At the r²SCAN+rVV10 level, a Zn atom (bonded to 2 C, and to O of the surface) of intact adsorbed ZnMe2 on hydroxylated (0001) surface of α-Al2O3 with a bridging OH density of 15.3 nm⁻² (θ = 0.73 nm⁻²) shows a shortest Zn-C bond distance of 1.96 Å, a longest Zn–C bond length of 1.98 Å, a Zn–O(surf) bond length of 2.17 Å and a vertical distance above the highest heavy atom of the adsorbate-free surface of 2.2 Å.